DFT results

Q: What does PET-MAD-S 1.6 (machine-learned potential) give for ordered In0.6Ga0.4P0.6Sb0.1As0.3 [Pm]?
A: The Hill shear modulus is 32.26 GPa, the modulus of elasticity (Hill average) is 82.57 GPa, the maximum zone-centre vibrational frequency of the computational cell is 353.6 cm⁻¹ and the ΔE_mix vs. Cm In3Ga2P3As2 and Cm In3Ga2P3Sb2 is -2.976 meV per atom.

Task: estimate the PBEsol result for a neutral Li-on-Zr antisite in Li2ZrRh4Bi [R-3m] (32-atom cell, from the pure elements) (remark: doubtful: it includes the strain energy of another functional's geometry).
Answer: E_form 3.07 eV

Task: estimate the PET-OMat-S (machine-learned potential) result for Ru2IrNiSi8 [P2/m].
Answer: cell volume per atom 14.9 Å³/atom

Q: What does PBE give for the (11-20) CuPt-ordered GaP0.5As0.5 surface [R3m] (8.0 Å thick)?
A: The conduction band minimum below the vacuum level is 3.97 eV.